tetragonal Zn₄BeS₅ (I4̄m2, No. 119) by DFT-r2SCAN -> r2SCAN electronic dielectric constant 5.34
monoclinic Si₄Te₃Se (P2/c, No. 13) by DFT-HSE06 -> calculated band gap 0.0 eV
triclinic Sc₁₇WMo₃O₃₆ (P1, No. 1) by DFT-HSE06 -> calculated band gap 2.0 eV
Hf15RhC8N8 (P1) by DFT-r2SCAN -> compression modulus 242 GPa
tetragonal Ba₃Nb₅O₁₅ (P4/mbm, No. 127) by DFT-r2SCAN -> mass density 5.82 g/cc, formation energy ΔEcp relative to the most competing phases 1 meV per atom, atomization energy per atom 6.64 eV per atom, electronic DOS g(EF) 0.11 per eV per atom
Sc2MgO (P63/mmc) by DFT-r2SCAN -> rigidity modulus 45 GPa, Young's modulus E 114 GPa
cubic CeCr₂Al₂₀ (Fd3̄m, No. 227) by DFT-r2SCAN -> heat of formation -0.2 eV per atom
(010)-oriented orthorhombic Ba₃Ti₂O₇ surface (Fmm2, No. 42) by DFT-r2SCAN -> ionisation energy 3.4 eV